Q: What does transition-state theory on rev-vdW-DF2//r²SCAN+rVV10 (no better than guessing on published processes) give for the initial uptake of HfCl4 after the inhibitor butanethiol (100 Pa; a full layer wherever it stays) on Cu2O(100) with 5.6 bridging OH per nm² (a model of copper's native oxide) versus amorphous SiO2 with 4.1 OH per nm² (precursor at 10 Pa) (remark: this method missed its lab check on sticking probabilities; first steps on ideal surfaces, not a film's selectivity; one patch of a glass that a learned potential made; the limits are for a further step that takes 1 s or no time; the slab has a lower form; this approach missed its lab check on selectivity; uptake on oxidised Cu may be too low)?
A: The lower end of the estimated range of log10 of the oxidised Cu versus SiO2 uptake-rate ratio at 150 °C is -50.1 and the upper limit of the common logarithm of the ratio of the uptake rate on oxidized copper to that on SiO2 at 150 °C is -49.0.